Simulation summary

crystal  space group  functional  lattice thermal conductivity along a at 300 K by the Boltzmann equation in r2SCAN [W/(m K)]  lattice thermal conductivity along b at 300 K by the Boltzmann equation in r2SCAN [W/(m K)]  lattice thermal conductivity along c at 300 K by the Boltzmann equation in r2SCAN [W/(m K)]  free path beyond which half of the heat is carried at 300 K by the Boltzmann equation in r2SCAN [nm]  mean lattice thermal conductivity with one isotope of each element at 300 K by the Boltzmann equation in r2SCAN [W/(m K)]  share of the heat-carrying phonons' scattering that is by four-phonon collisions at 300 K by the Boltzmann equation in r2SCAN [%]
SnMgN$_2$  Pmc2$_1$, orthorhombic  r2SCAN+rVV10  87.32  49.43  55.89  274.5  74.15  2.8